First-principles data

Rb2SbF5 [Cmcm] / hybrid DFT (HSE06) / calculated bandgap energy 6.12 eV
C10H12O3 [P2_1, #4] / r²SCAN+rVV10 / bulk-to-shear modulus ratio 2.66 / vl 4.15 km/s / transverse elastic wave velocity vt 2.08 km/s / average elastic wave velocity vm 2.33 km/s / θ_Debye 341 K / glass limit of κ_lat 1.1 W/mK
Ti3Ac4LiO12 [P-1, #2] / r²SCAN+U / me* 2.60 mₑ
CaHfAu2 [P4/mmm] / DFT (r2SCAN) / ħω_p (intraband, unscreened) 4.74 eV / smallest principal Drude plasma energy ħω_p 2.92 eV / lowest plasmon energy 11.90 eV / −Re(ε)/Im(ε) at a wavelength of 633 nm 0.13 / total solar absorptance of an opaque surface 45 % / visible light transmittance of a 10 nm film 39 %